First-principles data

Task: estimate the rev-vdW-DF2 result for Ge2SbGaTe5 (P3m1) (-3% biaxial strain in the (0001) plane).
Answer: volume 27.5 Å³ per atom

Task: estimate the PET-OMAD-S (machine-learned potential) result for Hf$_3$Ge$_2$ (P6$_3$/mmc, hexagonal).
Answer: lowest optical phonon at the zone centre (negative if imaginary) -33.11 cm⁻¹